{"compound": "amorphous In-Ga-Zn oxide (In:Ga:Zn = 2:1:3)", "system": "O atom (bonded to 1 In, 1 Ga and 1 Zn; 3.46 Å from the defect) at interstitial H (charge -1; as H on metal; nearest metals Zn at 1.6 Å, Zn at 1.7 Å, In at 2.9 Å, In at 3.1 Å and Zn at 3.3 Å)", "method": "LAK on r2SCAN geometries", "remark": "such values missed their lab check; a learned potential made the glass; usually not the lowest form at this charge", "¹⁷O quadrupolar coupling constant C_Q [MHz]": 3.74}
{"compound": "a-In–Ga–Zn–O with cation ratio In:Ga:Zn = 3:2:1", "system": "O atom (bonded to 4 In; 3.25 Å from the defect) at an O vacancy holding one H (charge +1; as H on metal; the missing O was bonded to 2 In, 1 Ga and 1 Zn; nearest metals Ga at 1.9 Å, Zn at 2.5 Å, In at 2.7 Å, In at 3.1 Å and In at 3.6 Å)", "method": "LAK on r2SCAN geometries", "remark": "such values missed their lab check; a learned potential made the glass", "¹⁷O quadrupolar coupling constant C_Q [MHz]": 2.26}
{"compound": "a-In–Ga–Zn–O with cation ratio In:Ga:Zn = 3:1:2", "system": "O atom (bonded to 3 In and 1 Zn; 3.01 Å from the defect) at interstitial H (charge +1; as a hydroxyl; nearest metals In at 2.6 Å, In at 2.6 Å, In at 2.7 Å, Ga at 2.8 Å and Ga at 2.9 Å)", "method": "LAK on r2SCAN geometries", "remark": "such values missed their lab check; a learned potential made the glass", "¹⁷O quadrupolar coupling constant C_Q [MHz]": 2.07}
{"compound": "amorphous InGaZnO4 cooled from the melt at 3 K/ps", "system": "O atom (bonded to 3 In and 1 Ga; 3.52 Å from the defect) at interstitial H (charge -1; as a hydroxyl; nearest metals Zn at 2.4 Å, Ga at 2.5 Å, In at 2.6 Å, In at 2.7 Å and Zn at 3.0 Å)", "method": "HSE06 on r2SCAN geometries", "remark": "such values missed their lab check; a learned potential made the glass; it may ionize in a larger cell; metals trap two of the electrons, and in HSE06 such forms are almost never as stable as charge +1; includes a lasting rearrangement of the glass", "¹⁷O quadrupolar coupling constant C_Q [MHz]": -2.90}